Computed values

Q: What does RPBE//rev-vdW-DF2 give for the reaction HCOOH* → HCOO* + H* on Rh(111) precovered with 9.9 CO per nm² (1.01 nm² cell) (remark: the barrier may be too high, as the path starts above the reactants' lowest state; the reactant is unbound in this method, so this means little)?
A: The forward activation barrier from the adsorbed reactant is 1.18 eV.

Task: estimate the r²SCAN result for a Zn atom (bonded to 4 O at 1.91 to 2.11 Å) in InGaZnO4 with an amorphous structure (sample 5, generated by quenching, no defect introduced) (remark: such values missed their lab check; a learned potential made the glass).
Answer: C_Q (e²qQ/h) of ⁶⁷Zn 24.2 MHz and quadrupole asymmetry parameter η 0.58